We ran ωB97M-V//r²SCAN+rVV10 on a neutral Ga atom on In's site in clean (110) surface of InAs (A = 1.57 nm² per surface cell) (remark: r2SCAN+rVV10 missed its lab check) and found that its E_seg (layer 6 → top layer), negative if favorable is 0.00 eV, its ΔE_seg(L6→L2), negative for favourable segregation is -0.01 eV, its ΔE_seg from layer 6 to layer 3, negative when the atom prefers layer 3 is -0.01 eV and its E_seg(6→4), negative = favourable is -0.01 eV.

We ran r²SCAN+rVV10 on a neutral As atom on N's site in clean (10-10) surface of GaN (A = 1.32 nm² per surface cell) (remark: this method missed its lab check) and found that its E_seg (layer 6 → top layer), negative if favorable is -3.10 eV, its ΔE_seg(L6→L2), negative for favourable segregation is -0.91 eV, its ΔE_seg from layer 6 to layer 3, negative when the atom prefers layer 3 is -0.38 eV and its E_seg(6→4), negative = favourable is -0.09 eV.

When a neutral Si atom on Al's site in clean (110) surface of AlAs (A = 1.36 nm² per surface cell) is calculated with rev-vdW-DF2//r²SCAN+rVV10 (remark: r2SCAN+rVV10 missed its lab check), the E_seg (layer 6 → top layer), negative if favorable is -0.65 eV, the ΔE_seg(L6→L2), negative for favourable segregation is -0.41 eV, the ΔE_seg from layer 6 to layer 3, negative when the atom prefers layer 3 is -0.33 eV and the E_seg(6→4), negative = favourable is -0.22 eV.

We ran RPBE//r²SCAN+rVV10 on a neutral B atom on In's site in clean (10-10) surface of InN (A = 1.61 nm² per surface cell) (remark: r2SCAN+rVV10 missed its lab check) and found that its E_seg (layer 6 → top layer), negative if favorable is -2.52 eV, its ΔE_seg(L6→L2), negative for favourable segregation is -1.01 eV, its ΔE_seg from layer 6 to layer 3, negative when the atom prefers layer 3 is -0.25 eV and its E_seg(6→4), negative = favourable is -0.13 eV.

We ran r²SCAN+rVV10 on a neutral Ga atom on In's site in clean (110) surface of InSb (A = 1.80 nm² per surface cell) (remark: this method missed its lab check) and found that its E_seg (layer 6 → top layer), negative if favorable is 0.06 eV, its ΔE_seg(L6→L2), negative for favourable segregation is 0.00 eV, its ΔE_seg from layer 6 to layer 3, negative when the atom prefers layer 3 is -0.01 eV and its E_seg(6→4), negative = favourable is 0.00 eV.

When a neutral P atom on Sb's site in clean (110) surface of AlSb (A = 1.61 nm² per surface cell) is calculated with RPBE//r²SCAN+rVV10 (remark: r2SCAN+rVV10 missed its lab check), the E_seg (layer 6 → top layer), negative if favorable is 0.22 eV, the ΔE_seg(L6→L2), negative for favourable segregation is -0.07 eV, the ΔE_seg from layer 6 to layer 3, negative when the atom prefers layer 3 is 0.08 eV and the E_seg(6→4), negative = favourable is -0.01 eV.

When a neutral Ge atom on Ga's site in clean (110) surface of GaP (A = 1.25 nm² per surface cell) is calculated with rev-vdW-DF2//r²SCAN+rVV10 (remark: r2SCAN+rVV10 missed its lab check), the E_seg (layer 6 → top layer), negative if favorable is -0.84 eV, the ΔE_seg(L6→L2), negative for favourable segregation is -0.34 eV, the ΔE_seg from layer 6 to layer 3, negative when the atom prefers layer 3 is -0.26 eV and the E_seg(6→4), negative = favourable is -0.13 eV.

We ran RPBE//r²SCAN+rVV10 on a neutral Al atom on In's site in clean (110) surface of InAs (A = 1.57 nm² per surface cell) (remark: r2SCAN+rVV10 missed its lab check) and found that its E_seg (layer 6 → top layer), negative if favorable is 0.32 eV, its ΔE_seg(L6→L2), negative for favourable segregation is 0.01 eV, its ΔE_seg from layer 6 to layer 3, negative when the atom prefers layer 3 is -0.02 eV and its E_seg(6→4), negative = favourable is 0.00 eV.